Simulation summary

GeNi2SiV2 in P4mm
functional: DFT-PBEsol
resistivity ρ at 300 K: 33.6 μΩ cm

yttrium tin antimonide (Y3SnSb4) in Pm-3m
functional: DFT-PBEsol
electronic DOS in a window of about ±0.4 eV centered on the Fermi energy: 0.349 states/eV per atom
ω_max(Γ) of the simulation cell: 171.9 cm^-1

KAg2Cl3 in Immm
functional: DFT (LDA)
mean atomic volume: 22.9 Å^3/atom

magnesium platinum gallium silicide (Mg4Pt2GaSi) in P-6m2
functional: DFT-PBEsol
electronic DOS in a window of about ±0.2 eV centered on the Fermi energy: 0.158 states/eV per atom
GH: 65.27 GPa
Young's modulus (Voigt–Reuss–Hill average): 161.4 GPa
single-crystal elastic constant C11: 227.4 GPa
single-crystal elastic constant C12: 97.01 GPa
single-crystal elastic constant C13: 33.31 GPa

Sr2MgIn3 intermetallic in Cm
functional: DFT-PBEsol
electronic DOS in a window of about ±0.4 eV centered on the Fermi energy: 0.447 states/eV per atom
GH: 23.76 GPa
Young's modulus (Voigt–Reuss–Hill average): 58.68 GPa
Poisson's ratio (Voigt–Reuss–Hill average): 0.235
longitudinal acoustic velocity (polycrystalline average): 3.639 km/s
aggregate shear-wave velocity VS: 2.142 km/s

magnesium scandium hafnium oxide (MgSc2HfO6) in R3
functional: DFT-r2SCAN
B0: 175 GPa

V7Al in Cmmm
functional: N12
electronic DOS in a window of about ±0.2 eV centered on the Fermi energy: 1.340 states/eV per atom

Pd9Al2Cd intermetallic in P-3m1, using the Pd9CdIn2 cell parameters
functional: HISS
calculated bandgap energy: 0.00 eV